First-principles data

Compound  Space group  Case  Theory  Hole mass (harmonic mean over directions) [m_e]  Energy relative to the unstrained cell [meV/atom]  Mean in-plane stress, positive in tension [GPa]
ordered K2PtTe1.5Se0.5  Cm, No. 8  biaxial ε∥ = +0.8%, (100) plane  DFT (PBEsol)  1.437  0.734  0.497